With r2SCAN+rVV10, we obtain for orthorhombic LuSI [Pmmn, No. 59] an elastic stiffness constant C$_{11}$ of 73.1 GPa, an elastic stiffness constant C$_{12}$ of 17.8 GPa, an elastic stiffness constant C$_{13}$ of 8.7 GPa, an elastic stiffness constant C$_{22}$ of 108 GPa, an elastic stiffness constant C$_{23}$ of 12.9 GPa and an elastic stiffness constant C$_{33}$ of 17.3 GPa.
With DFT (r2SCAN), we obtain for hexagonal barium tin oxide BaSn$_3$O$_4$ [P$\bar{6}$2c, No. 190] an elastic stiffness constant C$_{11}$ of 52.3 GPa, an elastic stiffness constant C$_{12}$ of 30.8 GPa, an elastic stiffness constant C$_{13}$ of 19.8 GPa, an elastic stiffness constant C$_{33}$ of 135 GPa and an elastic stiffness constant C$_{44}$ of 33.9 GPa.